Computed values

HSE06 gives amorphous Si65Al29Ta6 oxide (remark: a learned potential made the glass) a calculated band gap including tail states of 5.552 eV. r²SCAN predicts that Ni₆₃Ir₂₈P₉ amorphous alloy (remark: a learned potential made the glass; some cells are partly ordered) has a harmonic heat capacity at 500 K of 0.259 kJ/(kg K) and a harmonic heat capacity at 600 K of 0.261 kJ/(kg K). r2SCAN+rVV10 predicts that a-In₁₄Sb₁₀Te₇₆ (remark: a learned potential made the glass; this method failed its lab check; its conductivities tend to be low) has a harmonic (Allen-Feldman) thermal conductivity at 100 K of 0.131 W/m-K, a harmonic (Allen-Feldman) thermal conductivity at 150 K of 0.135 W/m-K, a harmonic (Allen-Feldman) thermal conductivity at 200 K of 0.137 W/m-K, a harmonic (Allen-Feldman) thermal conductivity at 250 K of 0.138 W/m-K, a harmonic (Allen-Feldman) thermal conductivity at 400 K of 0.139 W/m-K and a harmonic (Allen-Feldman) thermal conductivity at 500 K of 0.139 W/m-K. HSE06 predicts that Nb at the Al position (Nb_{Al}) in a-Al₅₀N₅₀ (site average) (remark: this method failed its lab check in oxides; a learned potential made the glass) has a U_eff (q = +1) of 0.89 eV and a U_eff (q = 0) of 0.86 eV.